Calculated properties

compound  space group  case  method  remark  result
tetragonal Fe<sub>2</sub>IrNi  #123  -  PET-OMat-S (machine-learned potential)  -  C<sub>11</sub> 174.1 GPa; C<sub>12</sub> 173.9 GPa; C<sub>13</sub> 133.2 GPa; C<sub>33</sub> 266.2 GPa; C<sub>44</sub> 97.05 GPa
CsCa2Nb3O10  P4/mmm  -  PBE  doubtful: the cell is unstable against strain in DFT  C<sub>11</sub> 260.6 GPa; C<sub>12</sub> 33.12 GPa; C<sub>13</sub> 40.81 GPa; C<sub>33</sub> 99.67 GPa; C<sub>44</sub> -11.87 GPa
PdS2  Pa-3  on the lattice of PdSe2  PET-OMat-S (machine-learned potential)  -  C<sub>11</sub> -6.19 GPa; C<sub>12</sub> 51.34 GPa; C<sub>44</sub> 24.54 GPa
tetragonal RbKO  #129  -  PBEsol  doubtful: the cell is unstable against strain in DFT  C<sub>11</sub> 33.56 GPa; C<sub>12</sub> 7.57 GPa; C<sub>13</sub> 16.67 GPa; C<sub>33</sub> 51.72 GPa; C<sub>44</sub> -35.93 GPa